W₂B (space group I4/mcm) by r2SCAN+rVV10 => formation energy -0.28 eV per atom [measured: formation enthalpy -87 kJ/mol, or -0.301 eV/atom (single crystal)]
Sn₂RhSr (space group Cmcm) by r2SCAN+rVV10 => formation energy -0.71 eV per atom
La₂SbSe (space group P4/mmm) by r2SCAN+rVV10 => formation energy -1.89 eV per atom